DFT results

Cd4MgO5 (#87) (biaxially strained by +2% in the (100) plane, cell otherwise fixed) was studied in SevenNet-0 (machine-learned potential), where its elastic strain energy equals 9.083 meV atom⁻¹ and its average in-plane normal stress (+ tensile, − compressive) equals 5.342 GPa. Within SevenNet-0 (machine-learned potential), RuLaBa2O6 (#148) (biaxially strained by -0.75% in the (0001) plane) (remark: not the ground state) is found to have an elastic strain energy of 0.863 meV atom⁻¹ and an average in-plane normal stress (+ tensile, − compressive) of -1.121 GPa. Within SevenNet-l3i5 (machine-learned potential), ZnGeO3 (Amm2) (+1% uniaxial strain along [010]) is found to have an elastic strain energy of 0.852 meV atom⁻¹ and a σ (uniaxial, tension positive) of 1.850 GPa. Al2O3 (R3m) (+3% biaxial strain in the (0001) plane) was studied in rigid-ion Morse (force field), where its elastic strain energy equals 24.14 meV atom⁻¹ and its average in-plane normal stress (+ tensile, − compressive) equals 13.83 GPa. Within r2SCAN+D3(BJ)-ATM, In4Se3S (R3m) (-0.5% uniaxial strain along [11-20]) is found to have an elastic strain energy of 0.141 meV atom⁻¹ and a σ (uniaxial, tension positive) of -0.315 GPa. Within DFT (r2SCAN), RuCoNiAl3 (P4mm) (+2% biaxial strain in the (001) plane, other dimensions held) is found to have an elastic strain energy of 12.95 meV atom⁻¹ and an average in-plane normal stress (+ tensile, − compressive) of 8.085 GPa. Within DFT (PBEsol), Li2K2SeTe (#99) (uniaxially strained by +2.4% along [110]) is found to have an elastic strain energy of 1.718 meV atom⁻¹ and a σ (uniaxial, tension positive) of 0.896 GPa. InPd3 (#221) (biaxially strained by +1.5% in the (111) plane, cell otherwise fixed) was studied in MACE-MPA-0 (machine-learned potential), where its elastic strain energy equals 6.163 meV atom⁻¹ and its average in-plane normal stress (+ tensile, − compressive) equals 3.783 GPa. Within r2SCAN+rVV10, galena (PbS) (uniaxially strained by +1.5% along [110]) is found to have an elastic strain energy of 1.161 meV atom⁻¹ and a σ (uniaxial, tension positive) of 0.953 GPa. FeVNb (#74) (biaxially strained by -2.4% in the (010) plane) was studied in PET-OMat-S (machine-learned potential), where its elastic strain energy equals 14.00 meV atom⁻¹ and its average in-plane normal stress (+ tensile, − compressive) equals -6.985 GPa. Within DFT (PBEsol), VZn2AcN4 (#121) (uniaxially strained by -1% along [001]) is found to have an elastic strain energy of 0.352 meV atom⁻¹ and a σ (uniaxial, tension positive) of -0.880 GPa. Within DFT (PBEsol), MgHgZn2Te4 (P3m1) (-2% biaxial strain in the (0001) plane) is found to have an elastic strain energy of 6.377 meV atom⁻¹ and an average in-plane normal stress (+ tensile, − compressive) of -1.694 GPa.